First-principles data

Formula; Symmetry; Case; Method; Remark; Result
orthorhombic Sn2C5Si; Pmm2; -; HSE06; -; theoretical band gap 0.00 eV
cubic W5Ti3; Im-3m; -; PBEsol; without LO-TO splitting; top optical phonon 288 cm⁻¹
cubic ZnNaRb2F6; Fm-3m; -; r2SCAN; -; energy of formation -2.64 eV per atom
cubic Al2Ca6O; Fm-3m; -; SevenNet-l3i5 (machine-learned potential); -; "shear modulus (Hill average) 15.16 GPa; Young's modulus (Hill average) 39.27 GPa; elastic constant C11 43.79 GPa; elastic constant C12 26.17 GPa; elastic constant C44 21.79 GPa; Poisson's ratio (Hill average) 0.296"
hexagonal ordered Ga0.5Al0.5Se; P-6m2; (0001)-plane biaxial strain: -2%; HSE06+D3; -; theoretical band gap 2.11 eV
CsFe2P2; I4/mmm; -; PBEsol; -; "density of states within about 0.2 eV of the Fermi level 0.761 states/eV per atom; shear modulus (Hill average) 38.12 GPa; Young's modulus (Hill average) 94.00 GPa; elastic constant C11 132.7 GPa; elastic constant C12 50.53 GPa; elastic constant C13 29.93 GPa"
W5P4; I4/m; -; r2SCAN; -; theoretical band gap 0.00 eV
monoclinic Co4AsP3O4; Cm; -; r2SCAN; -; mean distance from the O site to its 4 nearest neighbours 2.029 Å
monoclinic Cr2CoSe4; C2/m; (001)-plane biaxial strain: +3%; PBEsol+DMFT; -; "largest lasting moment of a d shell in the paramagnet 3.144 μB; largest instantaneous moment of a d shell 3.397 μB"
orthorhombic SbB3N4; Amm2; -; r2SCAN; -; theoretical band gap 0.00 eV
monoclinic Hg2PdCs2Cl8; C2/m; -; PBEsol; doubtful; hole mass (harmonic mean over directions) 3.056 m_e
tetragonal MgB2GeN4; I-42m; -; PET-MAD-S 1.6 (machine-learned potential); -; "elastic constant C44 165.4 GPa; Poisson's ratio (Hill average) 0.256; longitudinal speed of sound in a polycrystal 10.23 km/s; transverse speed of sound in a polycrystal 5.854 km/s; elastic Debye temperature 950.3 K"
rhombohedral ordered Hg0.75Zn0.25S0.25Te0.75; R3m; -; GW (G₀W₀@r2SCAN); -; theoretical smallest direct gap 0.327 eV
tetragonal ordered MgZr0.75Ti0.25O3; P4/mmm; under 2 GPa; r2SCAN; -; hole mass (harmonic mean over directions) 1.631 m_e
rhombohedral ordered Ba0.5Ca1.5Au3Cu; R3m; -; r2SCAN; -; energy of formation -0.50 eV per atom
HfTaMn2; P4/mmm; -; r2SCAN; -; "density of states within about 0.4 eV of the Fermi level 0.731 states/eV per atom; spin polarisation near the Fermi level -43.99 %; largest spin moment on one atom 0.466 μB"